TiCoB3 [Cmcm, orthorhombic]; DFT (r2SCAN); net moment 0.00 μB/atom
InGaAs (In content 50%)–InAlAs (In content 43.75%) heterointerface, coherently strained to (001)-oriented InP; HSE06+SOC; electron barrier from the first layer into the second 0.582 eV; hole barrier from the first layer into the second 0.294 eV; calculated first layer's gap 0.652 eV; calculated second layer's gap 1.53 eV
Fm-3m CdF2(111) on P63/mmc MoSe2(0001); r2SCAN+rVV10; work of separation 0.345 J/m²; shortest distance across 2.95 Å; interface dipole 0.400 eV
NiAs-type MgS; DFT (r2SCAN); density 2.65 g/cm³; cohesive energy 3.98 eV/atom; vs observed: MgS (Fm-3m): density = 2.68 g/cm³ (pycnometry), cohesive energy = 739 kJ/mol (heats of formation)
Fm-3m CaSe(100) on Fm-3m PbS(100), fit 2; r2SCAN+rVV10 with HSE06 band edges; valence offset (film less substrate) -0.804 eV; conduction offset (film less substrate) 1.60 eV
film of Os on GaSb(110); DFT (r2SCAN); interface energy 1.50 J/m²
HoB3 [Pmc2_1, orthorhombic]; DFT (r2SCAN); energy of formation -0.63 eV/atom
Im-3m Nb(110) contact on Fm-3m LiF(100); r2SCAN+rVV10 with HSE06 band edges (remark: this method failed a lab check: a barrier's change between two metals on one substrate); electron barrier 4.91 eV; hole barrier 6.94 eV
P6_3/mmc Sm(0001) on top of 4H SiC(0001)A; r2SCAN+rVV10 (remark: this method failed a lab check: work of separation); work of separation 4.48 J/m²
film of Ia-3 In2O3(100) on P3_121 GeO2(10-11); r2SCAN+rVV10 with HSE06 band edges; valence offset (film less substrate) 2.22 eV; conduction offset (film less substrate) -0.606 eV
F-43m LiAlGe(110) on Ia-3 La2O3(110); r2SCAN+rVV10 with HSE06 band edges; valence offset (film less substrate) 4.47 eV; conduction offset (film less substrate) -0.116 eV
Fm-3m SrO(100) on C2/c LuNbO4(010); r2SCAN+rVV10; work of separation 0.855 J/m²; shortest distance across 2.32 Å; interface dipole -2.82 eV
Co(0001) on LiNbO3(11−20) (lithium niobate structure); r2SCAN+rVV10 (remark: this method failed a lab check: a work of adhesion's change between two substrates); work of separation 1.27 J/m²; work of adhesion (at most twice the metal's surface energy) 1.27 J/m²; contact angle 120 degrees
Hf4Nb2ZnB10 [R-3m], partner: Cu(111); r2SCAN+rVV10; work of adhesion to Cu(111) by r2SCAN+rVV10 4.31 J/m²; wetting ratio with Cu(111) by r2SCAN+rVV10 1.16
Fm-3m SrO(100) on top of Amm2 BaTiO3(100); r2SCAN+rVV10; work of separation 1.15 J/m²; shortest distance across 1.88 Å; interface dipole -2.61 eV
GaAs0.5Sb0.5/In0.1875Al0.8125As on In0.2Ga0.8As(001); HSE06+SOC; electron barrier from the first layer into the second 0.112 eV; hole barrier from the first layer into the second 1.02 eV; calculated first layer's gap 0.834 eV; calculated second layer's gap 1.97 eV
Fm-3m KF(100) on F-43m AlP(110); r2SCAN+rVV10; work of separation 0.662 J/m²; shortest distance across 1.75 Å; interface dipole -3.35 eV
film of F-43m GaAs(110) on Pm-3m SrZrO3(100), fit 3; r2SCAN+rVV10 with HSE06 band edges; valence offset (film less substrate) 2.53 eV; conduction offset (film less substrate) -1.01 eV
film of F-43m CdS(110) on F-43m NbRuSb(110); r2SCAN+rVV10 with HSE06 band edges; valence offset (film less substrate) -1.54 eV; conduction offset (film less substrate) -0.420 eV
film of F-43m InSb(110) on R-3m RbNdO2(10-14); r2SCAN+rVV10 with HSE06 band edges (remark: 4f levels left out); valence offset (film less substrate) 2.16 eV; conduction offset (film less substrate) -2.54 eV
Pnma Ni2Si(001) on top of R3m ZrCl2(0001); r2SCAN+rVV10; shortest distance across 2.81 Å; interface dipole 0.596 eV
La2Y2O5(O2) [C2/m, monoclinic]; hybrid DFT (HSE06); calculated least direct gap 5.27 eV; calculated band gap with spin-orbit coupling 5.27 eV
Be5Zn7P8 [P-4m2, tetragonal]; DFT (r2SCAN); energy above competing phases 37 meV/atom
anatase TiO2 [I41/amd]; DFT (r2SCAN); energy given off on taking up solid Cu 0.00 eV per Cu atom; mass that the first step takes up as Cu 0.0 %